Simulation summary

| compound | symmetry | case | functional | remark | formation energy [eV/atom] | experimental value |
|---|---|---|---|---|---|---|
| YIrBi | P-62m | - | HSE06 hybrid DFT | doubtful: it includes the strain energy of another functional's geometry | -0.8 | - |
| PtTaNbTe6 | Cm | - | HSE06 hybrid DFT | doubtful: it includes the strain energy of another functional's geometry | -0.5 | - |
| GaZnTiHf | I-4m2, no. 119 | - | TM | doubtful: it includes the strain energy of another functional's geometry | -0.4 | - |
| Zn5Pd4Hf | P4/mmm, no. 123 | - | WC | doubtful: it includes the strain energy of another functional's geometry | -0.5 | - |
| Hf5In | P4/mmm | - | MS-B86bl | doubtful: it includes the strain energy of another functional's geometry | -0.1 | - |
| Ni4TiZrHfAs4 | Pm, no. 6 | - | SevenNet-0 (machine-learned potential) | - | -0.8 | - |
| InCeLaGe2 | Cmmm, no. 65 | - | MACE-MPA-0 (machine-learned potential) | - | -0.7 | - |
| CoZr4 | Ibam, no. 72 | - | HSE06 hybrid DFT | doubtful: it includes the strain energy of another functional's geometry | 0.0 | - |
| MoZrN | P4/nmm, no. 129 | - | DFT (PBEsol) | - | -1.3 | - |
| tetragonal TiCaO3 | - | - | HSE06 hybrid DFT | - | -3.3 | TiCaO3 (Pnma): formation enthalpy -1658.5 kJ/mol (298 K) |
| orthorhombic TaLaO4 | - | - | HSE06 hybrid DFT | - | -3.4 | - |
| Zr5Se2S2 | C2/m, no. 12 | - | AM05 | doubtful: it includes the strain energy of another functional's geometry | -1.3 | - |
| HgTm | Pm-3m, no. 221 | - | optPBE-vdW | doubtful: it includes the strain energy of another functional's geometry | -0.5 | - |
| Al3V2 | Cmcm, no. 63 | - | r2SCAN meta-GGA | - | -0.2 | - |
| Pt3Pd3Y2Si | P1, no. 1 | - | optB86b-vdW | doubtful: it includes the strain energy of another functional's geometry | -1.0 | - |
| Sn3MgO4 | C2/m, no. 12 | 2D slab, 1 layer | rVV10 | - | -1.6 | - |
| CoFe9Mn2 | P-6m2, no. 187 | - | r2SCAN meta-GGA | not the ground state | 0.2 | - |
| CoLa2Ge2 | C2/m, no. 12 | - | PET-OMat-S (machine-learned potential) | - | -0.7 | - |
| Mo3S5Te | Cm, no. 8 | 2D slab, 1 layer | vdW-DF | doubtful: it includes the strain energy of another functional's geometry | -0.7 | - |
| Pt2RhGe4 | C2/m, no. 12 | - | WC | doubtful: it includes the strain energy of another functional's geometry | -0.4 | - |
| HfTiBr6 | P-31m | - | SCAN | doubtful: it includes the strain energy of another functional's geometry | -1.6 | - |
| AlGa3Ba | I4mm, no. 107 | - | WC | doubtful: it includes the strain energy of another functional's geometry | -0.4 | - |
| Hf3Te2 | I4/mmm, no. 139 | 2D slab, 1 layer | vdW-DF3-opt2 | - | -0.5 | - |
| Ga6PAs2Sb3 | Cm, no. 8 | - | HSE06 hybrid DFT | - | -0.3 | - |
| Zr2S3Se | Pmn21, no. 31 | - | PET-MAD-S 1.6+D3(BJ) (machine-learned potential) | - | -1.8 | - |
| Ti3TaNb2GeSi2 | Amm2 | - | r2SCAN+SOC | doubtful: it includes the strain energy of another functional's geometry | -0.7 | - |
| Ti8AgAuGa6 | I4/mmm | - | DFT (PBEsol) | - | -0.5 | - |
| L12 Pd3V | - | - | PET-OMat-S (machine-learned potential) | - | -0.2 | - |
| Co5Pd | P-3m1 | - | SevenNet-0 (machine-learned potential) | - | 0.1 | - |
| Ag2Au2AsF | Fdd2 | - | SevenNet-l3i5 (machine-learned potential) | - | -0.2 | - |
| W4MoAl2 | R-3m, no. 166 | - | PET-OMat-S (machine-learned potential) | - | 0.0 | - |
| LaScAs2Te2 | Pmn21 | - | DFT-LDA | doubtful: it includes the strain energy of another functional's geometry | -1.2 | - |